Computed values

r2SCAN run on NbB2 in P6/mmm, Sb migration by the vacancy mechanism, on Nb's site, paired with a vacancy of Nb finished: Q_Bader(Sb), lowest-energy state = 0.98 e, m_Sb, lowest-energy state = 0 μ_B, ΔV_rel (ground state) = 3.9 Å3, minimum Sb-B distance in the ground state = 2.30 Å, minimum Sb-Nb distance in the ground state = 2.94 Å
LDA on r2SCAN+rVV10 geometries run on unsupported monoclinic θ-Al₂O₃(001) film (C2/m, 6 cation layers), clean slab, indexed to a 11.8 × 2.9 × 5.6 Å bulk cell (remark: not checked against measurements) finished: surface energy (mean of both faces) = 2.18 J/m^2, energy referenced to corundum-structured α (R3̄c) bulk = 514.7 meV per cation
RPBE on rescaled rev-vdW-DF2 geometries run on out-diffusion of H at the tetragonal MoSi₂(110) surface terminated by both Mo and Si, adsorbate density 9.3 H nm⁻² (5/cell), subsurface-to-surface path of the weakest-bound atom between its lowest-energy sites, initial depth up to 2.15 Å, remaining adsorbates on the surface (remark: not checked against measurements) finished: overall ΔE‡ (no ZPE correction) = 0.22 eV
RPBE run on a perfect crystal of bcc Mo, pulled normal to (332) at 0 K with the lateral lattice held and no shear, in its smallest cell, which allows no slip (remark: not checked against measurements) finished: ideal tensile strength σ_max (peak normal stress) = 40.8 GPa
rev-vdW-DF2 run on AlH2(N(CH3)2) adsorbed on Al-terminated D023-ZrAl3(110) finished: change in zero-point vibrational energy (ZPVE) upon adsorption = 0.03 eV, net adsorbate charge (Bader partitioning of the electron density) = -1.00 e, ΔWF on adsorption, 1.47 nm² per adsorbate = -0.13 eV, ω_max of the adsorbate (harmonic) = 2993 cm⁻¹
LAK on r2SCAN geometries run on amorphous GaZnO_x (Ga/Zn = 5/1), O atom (neighbours Ga at 1.89 Å (which has 4 O), Ga at 1.94 Å (4 O), Zn at 2.01 Å (4 O); 2.6 Å from the defect) at an O vacancy with one H 2.3 Å away (charge 0; as H on metal; the missing O was bonded to 3 Ga; the metals nearest to the vacant site are Ga at 1.6 Å, Ga at 1.7 Å, Ga at 1.9 Å, Zn at 3.2 Å and Ga at 3.3 Å) (remark: a learned potential made the glass; this form is never the stable one in HSE06) finished: s-projected atomic spin population (PAW sphere) = 0.021 electrons, spin-up minus spin-down p occupancy of the atom's PAW sphere = 0.088 electrons
PBEsol on HSE06 geometries run on hexagonal BN, complex of Mg incorporated on the B sublattice and C incorporated on the B sublattice (Mg_B–C_B), at the measured lattice, charge +1, spin 1/2, about C1 symmetry, nucleus: B with 3 N at 1.43 to 1.46 Å, 1.43 Å from the atom with the most spin finished: ¹¹B Fermi contact term A_iso = -4.24 MHz, b(¹¹B) (A∥ = a + 2b) = 4.35 MHz, nuclear quadrupole coupling constant of ¹¹B = 3.35 MHz, spin-up minus spin-down electron count in the atom's Voronoi cell = 0.012 electrons
r2SCAN+rVV10//rev-vdW-DF2 run on SiH2SiH2 adsorbed on Si-terminated Mo3Si(110) precovered with 5.9 O per nm², 1.35 nm² cell (remark: the same calculation in rev-vdW-DF2 missed its lab check on clean surfaces; an adsorbate has partly split) finished: formation energy referenced to gas-phase SiH₄ and H₂ = -1.69 eV, adsorption energy relative to that on the clean surface (positive = destabilized) = 0.32 eV
r2SCAN + T-matrix run on zinc-blende GeSi in F-43m, Sr on Si's site, ordered model, neutral, Sr relaxed off the site, like an interstitial beside a vacancy (remark: not checked against measurements; rough, as its electronic state depends on the k-points; the real, disordered material conducts heat much less well; rough, as an atom is too loosely held to be harmonic; sensitive to a small gap between the defect's levels) finished: lowest frequency of resonant phonon scattering, identified from phase shifts, sharp or broad = 0.92 THz
HISS run on wurtzite AlN in P63mc, interstitial O, net spin 0 μB at charge 0 and 1 μB at charge -1 (remark: one charge is never the lowest (negative U); such values missed their lab check) finished: vertical defect-to-conduction-band transition energy, initial charge -1 = 5.26 eV, Eem for hole capture at q = -1 (vertical, if radiative) = 1.36 eV
PBEsol ΔSCF on r2SCAN+rVV10 geometries run on wurtzite (B4) ZnO with a bare (101̄0) surface, C atom (in CH3; bonded to 3 H, and to Zn of the surface) of the adsorbed product of the step InMe3 → InMe2* + Me*, 0.75 nm⁻² coverage (remark: its lab check passed, but had no case like this; the product may have lower forms) finished: BE(C 1s) relative to E_vac of the surface prior to adsorption (single-line experimental calibration) = 288.00 eV
ωB97M-V//r2SCAN+rVV10 run on EtOH adsorbed on fluorinated bixbyite Y2O3(111), with 9.3 F per nm², adsorbed as the whole molecule, 0.52 per square nanometre (remark: not checked against measurements; one of several forms of this termination) finished: binding energy to the surface (negative if bound) = -1.04 eV
r2SCAN-D4//ωB97X-D3(BJ) run on gaseous Ta(CH2SiMe3)Cl4, name: tetrachloro(trimethylsilylmethyl)tantalum (remark: not checked against measurements) finished: first vertical ionization energy = 9.65 eV, vertical electron affinity (VEA) = 1.74 eV, EA_ad = 2.01 eV, E(neutral) − E(anion) at the anion's equilibrium geometry = 2.27 eV
LAK with a full core hole on r2SCAN geometries run on amorphous InZnO_x (In/Zn = 1/1), O atom (of a hydroxyl; neighbours Zn at 2.18 Å (which has 5 O), In at 2.24 Å (5 O), In at 2.25 Å (5 O); H at 0.986 Å; 0.99 Å from the defect) at interstitial H (charge +1; as a hydroxyl; nearest metals Zn at 2.3 Å, Zn at 2.3 Å, Zn at 2.6 Å, In at 2.6 Å and In at 2.8 Å), broadening width 1 eV, energies corrected to reproduce the experimental peak in ZnO (remark: such values missed their lab check; a learned potential made the glass) finished: rising-edge energy at 0.25 Mb in the O K-edge absorption spectrum = 532.96 eV, centroid energy of the O K-edge absorption spectrum between 528 and 548 eV = 539.43 eV, energy of the absorption maximum in the single-peaked O K-edge spectrum = 538.7 eV
r2SCAN+rVV10//rev-vdW-DF2 run on loss of one N atom from adsorbed CH₃N to the Pt(111) surface, leaving CH₃* and N* (remark: the same calculation in rev-vdW-DF2 missed its lab check) finished: forward activation barrier from the adsorbed reactant = 1.80 eV
LC-ωPBE-D3(BJ)/SMD//B3LYP-D4 with no outer waters run on aqueous conversion of [Ca(C6H4O2)(OH)(H2O)5]⁻ (distorted dodecahedral, singlet, ligand bound by 2 phenolic O) to [Ca(C6H4O2)(OH)(H2O)4]⁻ (capped trigonal prismatic, singlet, ligand bound by 2 phenolic O), balanced by liquid water; ligand, in any protonation state: catecholate (remark: not checked against measurements) finished: standard Gibbs energy difference (products − reactants) at 25 °C = -1.7 kJ/mol